| Compound | System | Method | Smallest Cl–Ti–N bond angle [°] | θ$_{max}$(Cl–Ti–N) [°] | Smallest Cl–Ti–O bond angle [°] | θ$_{max}$(Cl–Ti–O) [°] | N-Ti-O bond angle [°] |
|---|---|---|---|---|---|---|---|
| gaseous TiCl3(dmae) | name: trichloro(2-dimethylaminoethoxo)titanium | ωB97X-D3(BJ) | 84 | 171 | 98 | 127 | 75 |